Computed values

With RPBE//rev-vdW-DF2, we obtain for atomic I adsorbed on Si-terminated CoSi2(111) precovered with 1.3 iPr-amd per nm² (1.49 nm² cell, iPr-amd: N,N'-diisopropylacetamidinate) (remark: the same calculation in rev-vdW-DF2 missed its lab check on clean surfaces) an adsorption energy (negative if bound) of -1.77 eV.
Calculations on scandium diffusing by the vacancy mechanism in RhAl (Pm-3m, #221) (Rh sublattice, paired with V_Rh, rich limits at the elemental references or the onset of spontaneous vacancy formation, other compounds not considered) with r²SCAN (remark: this method missed its lab check; may not be converged with the cell's size; an upper bound; diffusion in real samples may be far faster) yield an activation energy of diffusion with equilibrium vacancies (Rh-rich) of 5.33 eV and an activation energy of diffusion with equilibrium vacancies (Al-rich) of 3.55 eV.
Calculations on TiO2 (I41/amd) (anatase structure, in tension along [110], other stresses relaxed) with GGA-PBEsol (remark: not checked against measurements; in r2SCAN an instability sets in before the peak) yield an engineering tensile strain at the peak stress of 42.5 %.
Calculations on H transfer from adsorbed SiHC(CH3)(NCH3)2 to the Ni/Si-terminated NiSi(010) surface (unit cell with b < a < c) to give SiC(CH3)(NCH3)2* and H* with harmonic transition-state theory on optB88-vdW//rev-vdW-DF2 (remark: the same calculation in rev-vdW-DF2 missed its lab check on barriers; the surface itself rearranges; a pose that displaces a surface atom is lower) yield a log10 of the backward rate constant in s⁻¹ (300 °C, per site at unit coverages) of 8.8.
With r²SCAN, we obtain for the Na(Zn)-Na(Zn) associate in zinc-blende ZnS (F-43m, #216) (charge state 0) a Bader charge of S (one atom 2.0 Å from the defect's centre) of -0.55 e, a Bader charge of S (mean over 2 atoms 2.4 Å from the defect's centre) of -1.01 e, a Bader charge of S (one atom 2.6 Å from the defect's centre) of -0.55 e, a Bader charge of Zn (one atom 3.9 Å from the defect's centre) of 0.92 e, a Bader charge of S (mean over 2 atoms 4.0 Å from the defect's centre) of -1.01 e and a Bader charge of Zn (mean over 2 atoms 4.1 Å from the defect's centre) of 0.91 e.
With r2SCAN ΔSCF on r2SCAN+rVV10 geometries, we obtain for a surface Al atom (bonded to 5 Al, and to C and Zn of the adsorbate; 0.6 Å above the adsorbate-free surface's top heavy atom) beside the adsorbed product of the step ZnEt* → Zn* + Et* (earlier: ZnEt2 dissociates at its bond to Et) on clean Al(111) surface (at a coverage of 0.91/nm²) (remark: its lab check passed, but had no case like this; the product may have lower forms) a core-level Al 2p3/2 binding energy (from the Fermi level, calibrated to one measured line) of 72.48 eV, a core-level Al 2p3/2 binding-energy shift (relative to the substrate's own line) of -0.17 eV, an initial-state part of the Al 2p3/2 shift (relative to the substrate's own line) of -0.27 eV and a final-state (screening) part of the Al 2p3/2 shift (relative to the substrate's own line) of 0.10 eV.
With HSE06 on r2SCAN geometries, we obtain for an In atom (bonded to 5 O; 3.51 Å from the defect) at two interstitial H from a split H2 (charge 0; as one H on metal and a hydroxyl; the metals nearest to either H are In at 1.8 Å, Ga at 2.6 Å, In at 2.7 Å, In at 2.7 Å and In at 2.8 Å) in a-In-Ga-O (cation ratio In:Ga = 2:1) (remark: such values missed their lab check, which had only other elements; a learned potential made the glass) a quadrupole coupling C_Q of ¹¹⁵In of 211 MHz.
Calculations on a Cl atom (in ClHf; bonded to Hf) of the adsorbed product of the step O-H* + (O)2HfCl2* → (O)3HfCl* + HCl (earlier: HfCl4 binds at O-H and loses Cl as HCl, then the grafted group loses Cl as HCl to another O-H) on monoclinic HfO2(001) hydroxylated to 7.6 bridged OH groups/nm² (at a coverage of 0.95/nm²) with r2SCAN ΔSCF on r2SCAN+rVV10 geometries (remark: not checked against measurements; the product may have lower forms) yield a core-level Cl 2p3/2 binding-energy shift (relative to Cl bonded to Hf in gaseous HfCl4) of -2.55 eV, an initial-state part of the Cl 2p3/2 shift (relative to Cl bonded to Hf in gaseous HfCl4) of -1.70 eV and a final-state (screening) part of the Cl 2p3/2 shift (relative to Cl bonded to Hf in gaseous HfCl4) of -0.85 eV.
Calculations on the Nb(Zr)-Sc(Zr) associate in monoclinic ZrO2 (charge -1, spin 1/2, about C1 symmetry, nucleus: O with 1 Nb at 2.04 Å and 2 Zr at 2.05 to 2.18 Å, 2.04 Å from the atom with the most spin) with r2SCAN on HSE06 geometries yield a quadrupole coupling eQVzz/h of ¹⁷O of -1.23 MHz and a net spin on the atom (in its Voronoi cell) of 0.025 electrons.
With r2SCAN+rVV10, we obtain for the reaction Sc(dmae)3* → Sc vacancy + Sc(dmae)3(g) (dmae = 2-dimethylaminoethoxide) at a top Sc atom (originally bonded to 5 F) on fivefold-coordinated site on ScF3(100) (in-plane supercell area: 1.62 nm2) (remark: not checked against measurements; crowded by its periodic images; includes a rearrangement of the surface; the vacancy's form may be peculiar to r2SCAN+rVV10) a desorption energy of the etch product of 6.91 eV.
With HSE, we obtain for the Al(Si)-Mg(Si) associate in beta-Si3N4 (charge 0, spin 1/2, about C1 symmetry, nucleus: N with 2 Si at 1.73 Å and 1 Mg at 2.05 Å, with the most spin) a net p spin on the atom (in its PAW sphere) of 0.461 electrons.
With PBEsol ΔSCF on r2SCAN+rVV10 geometries, we obtain for a C atom (bonded to 2 C and N) of intact adsorbed aniline on fluorinated wurtzite ZnO(10-10) (F coverage 11.9 nm⁻²) (at a coverage of 0.75/nm²) (remark: not checked against measurements; the surface is metastable, as it has a lower form; a bond of the surface opens) a core-level C 1s binding-energy shift (relative to C bonded to N and 2 C in gaseous aniline) of 0.75 eV.